Computed values

r²SCAN+rVV10 on r²SCAN geometries gives a single Rh impurity atom in low-density glassy SiO₂ (ensemble mean over amorphous models, lowest-energy site in each) (remark: not checked against measurements; the glass is a bond-switching model) an ε(2+/+) − Ev of 0.43 eV, an ε(+/0) − Ev of 3.35 eV and an ε(0/-) − Ev of 4.66 eV.

HSE06 gives Fe replacing Mg (Fe_{Mg}) in ZnMgSe₂ (space group P4̄m2) (ordered alloy) (remark: less sure for a partly filled d or f shell; the host's gap may be too narrow; this method missed its lab check) an ε(+/0) − Ev of 0.62 eV and an Ec − ε(+/0) of 2.32 eV.

DD-PBE0 on r²SCAN geometries predicts that an interstitial yttrium impurity in amorphous hydrogenated silicon-rich nitride (SiN:H, 13% H) (ensemble mean over amorphous models, lowest-energy site in each) (remark: not checked against measurements; the glass is a bond-switching model; a charge between them is left out, as it didn't stay on the guest) has an ε(3+/+) − Ev of 0.87 eV.

DD-r²SCAN gives a P–P defect pair (P_{Si}–P_{Si}) in disilicon dinitride oxide (space group Cmc2₁) (energetically preferred configuration in each charge state) (remark: not checked against measurements) an ε(0/2-) − Ev of 6.47 eV, a pressure coefficient of ε(0/-2) − EV of 43 meV/GPa and a shift per unit pressure of the (0/-2) trap depth measured from the conduction band edge, EC − ET of 20 meV/GPa.